DFT results

Al5Pd (I4/mcm, No. 140), neutral Pd-site vacancy (V_Pd), 48-atom supercell, Al-rich conditions; AM05 (remark: doubtful: it includes the strain energy of another functional's geometry); E_f: 1.53 eV
C4Ge2Si3Sn3 (Cm, No. 8), neutral Sn-site vacancy (V_Sn) (next to 4 C), 36-site supercell, all Δμ = 0 relative to the elemental phases; r2SCAN; E_f: 2.49 eV
Al3Cu2PdZr3 (P31m, No. 157), neutral Zr on the Al site (Zr_Al), 27-site supercell, all Δμ = 0 relative to the elemental phases; r2SCAN; E_f: 2.20 eV
Sc3Ni8In (P3m1), neutral Ni vacancy (site 1 of 4), 36-atom cell, from the pure elements; r2SCAN; E_f: 1.92 eV
As5Ga8Sb3 (Pmm2, No. 25), neutral Sb-site vacancy (V_Sb) (site 1 of 2), 32-site supercell, all Δμ = 0 relative to the elemental phases; WC (remark: doubtful: it includes the strain energy of another functional's geometry); E_f: 2.54 eV
AlCo2Ir2Ti2Zn (P-4m2, No. 115), neutral Al on the Ti site (Al_Ti) (site 1 of 2), 32-site supercell, all Δμ = 0 relative to the elemental phases; optPBE-vdW (remark: doubtful: it includes the strain energy of another functional's geometry); E_f: 0.19 eV
TiSi3O8 (C2), neutral O vacancy (site 1 of 4), 24-atom cell, from the pure elements; HSE06 (remark: doubtful: it includes the strain energy of another functional's geometry); E_f: 5.55 eV
pseudo-hollandite Cr5S8Tl, neutral Cr-site vacancy (V_Cr) (site 3 of 3), 28-site supercell, all Δμ = 0 relative to the elemental phases; PBEsol (remark: not the ground state; doubtful: it relaxed to a cell whose proportions differ from the given one's by over 8%); E_f: 2.21 eV
CaCu11Si (P-1, No. 2), neutral Cu-site vacancy (V_Cu) (next to 1 Ca, 12 Cu and 1 Si), 26-site supercell, all Δμ = 0 relative to the elemental phases; r2SCAN+D4; E_f: 1.02 eV
Ge5Si3 (P-4m2, No. 115), neutral Si-site vacancy (V_Si) (next to 2 Ge and 2 Si), 32-atom supercell, Ge-rich conditions; BEEF-vdW (remark: doubtful: it includes the strain energy of another functional's geometry); E_f: 2.60 eV
CuPdSc2 (P4/mmm, No. 123), neutral Sc on the Cu site (Sc_Cu), 32-site supercell, all Δμ = 0 relative to the elemental phases; HSE06 (remark: doubtful: it includes the strain energy of another functional's geometry); E_f: 1.71 eV
NiPt (P2/m, No. 10), neutral Pt-site vacancy (V_Pt) (site 2 of 3), 36-atom supercell, Ni-rich conditions; r2SCAN; E_f: 1.72 eV
CaMgAu2 (P4/mmm), neutral Mg-on-Ca antisite, 32-atom cell, from the pure elements; SG4 (remark: doubtful: it includes the strain energy of another functional's geometry); E_f: 0.52 eV
Ga3PtRu2 (P4/mmm, No. 123), neutral Ga on the Ru site (Ga_Ru), 24-site supercell, all Δμ = 0 relative to the elemental phases; HSE06 (remark: doubtful: it includes the strain energy of another functional's geometry); E_f: 1.53 eV
Sb6S2Te7 (P-1), neutral Te vacancy (site 2 of 4), 30-atom cell, from the pure elements; HSE06+D3(BJ) (remark: doubtful: it includes the strain energy of another functional's geometry); E_f: 1.44 eV
MoSe4Te4W3 (P-6m2, No. 187), neutral Mo on the W site (Mo_W) (next to 3 Se and 3 Te), 48-site supercell, all Δμ = 0 relative to the elemental phases; PET-OMat-S (machine-learned potential) (remark: doubtful: it includes the strain energy of another functional's geometry); E_f: -0.52 eV